First-principles data

| Crystal | Symmetry | Theory | Magnetization M [μB/atom] |
|---|---|---|---|
| CoCu5Al4 | C2/m | HSE06 | 0.19 |